Simulation summary

LaGa2Al2 [I4/mmm] was studied in r2SCAN meta-GGA, where its r2SCAN plasma frequency equals 5.28 eV, its r2SCAN resistivity of a square wire of width 8 nm at 300 K equals 27.9 μΩ·cm, its phonon-limited resistivity at 77 K from the Ziman formula (r2SCAN) equals 3.44 μΩ·cm, its phonon-limited (1/ρ)(dρ/dT) at T = 300 K from r2SCAN equals 0.36 % per K, its Drude relaxation time at 300 K (r2SCAN) equals 8.4 fs and its resistivity anisotropy ρ_max/ρ_min (r2SCAN) equals 1.55.